Simulation summary

tetragonal SnSrTi2O6 (P4/mmm) by MACE-MPA-0+D3(BJ) (machine-learned potential) (remark: without LO-TO splitting) -> top zone-centre optical mode 760 1/cm